## GaInO<sub>4</sub>Zn [R3m], Au dopant on a Ga site (AuGa), ordered model, neutral, 1e20 defects/cm³
PBEsol (partly with r2SCAN force constants) + T-matrix and Boltzmann transport results
remark: the same calculation in r2SCAN missed its lab check; the real, disordered material conducts heat much less well
mode-averaged phonon-defect scattering rate at ν = 1 THz: 2.3 ns⁻¹
mode-averaged phonon-defect scattering rate at ν = 1.5 THz: 53 ns⁻¹

## 4H-CSi [P6<sub>3</sub>mc], Ru dopant on a Si site (RuSi), 4H polytype, hexagonal (h) Si site, charge +1, 1 unpaired electron, no free-carrier scattering, 1e20 defects/cm³
r2SCAN + T-matrix and Boltzmann transport results
remark: this method missed its lab check on dopants that give free carriers; the defect's scattering is probably a little low; leaves out scattering by the defect's spin or reorientation; rough, as its electronic state depends on the k-points; sensitive to a small gap between the defect's levels
mode-averaged phonon-defect scattering rate at ν = 2 THz: 0.87 ns⁻¹
mode-averaged phonon-defect scattering rate at ν = 3 THz: 9.6 ns⁻¹
mode-averaged phonon-defect scattering rate at ν = 4 THz: 270 ns⁻¹
mode-averaged phonon-defect scattering rate at ν = 6 THz: 160 ns⁻¹
mode-averaged phonon-defect scattering rate at ν = 8 THz: 75 ns⁻¹
mode-averaged phonon-defect scattering rate at ν = 12 THz: 88 ns⁻¹